DFT results

crystal; symmetry; method; spin polarization around the Fermi energy [%]; largest on-site spin moment [Bohr magnetons]
CeCuSb2; P4/nmm; DFT (PBEsol); 64.13; 0.423